| crystal | symmetry | system | method | remark | result |
|---|---|---|---|---|---|
| VGaBe₂O₆ | P1̄ | - | r²SCAN | - | calculated density 4.44 g/cm^3; ΔE vs. competing phases 105 meV per atom; cohesive energy 5.70 eV/atom |
| AlCoFe₄Si₄ | P4mm | - | r²SCAN | the magnetic order is undecided | maximum local moment m_max 0.64 μB; magnetization 0.05 T; absolute value of the spin polarization at E_F 40 %; energy change from FM to the most stable non-FM ordering 0.0 meV per magnetic atom |
| GaBe₂Ta₃C | P3m1 | - | r²SCAN | - | bulk modulus 179 GPa |
| SnP2S6 | R3 | - | Boltzmann equation in r2SCAN+rVV10 | - | coherence fraction κ_C/(κ_P + κ_C) at 300 K from r2SCAN BTE calculations 1.18 %; κ_ph anisotropy ratio (max/min, 300 K, r2SCAN-BTE) 5.02; lowest principal lattice thermal conductivity at 300 K from the phonon Boltzmann equation with r2SCAN force constants 1.51 W/m-K; mean ratio of phonon line width to phonon frequency at 300 K (DFT-BTE, r2SCAN) 1.17 %; average κ_lat (r2SCAN+vdW, 300 K) 5.6 W/m-K |
| HgMgSi | F4̄3m | (110) slab | r²SCAN | - | surface energy 0.65 J/m² |
| AuAg₂Ge₅P₆ | I4̄2m | - | r2SCAN+rVV10 | - | V/N 19.5 Å3/atom |
| Nb₂NaCN₂ | P6₃/mmc | - | r²SCAN | - | calculated density 5.86 g/cm^3; ΔE vs. competing phases 72 meV per atom; cohesive energy 6.02 eV/atom; total DOS at the Fermi energy 0.44 per eV per atom |
| Sb₂Te₃ | C2/m | - | rev-vdW-DF2 | - | magnetic moment per atom 0.00 Bohr magnetons per atom |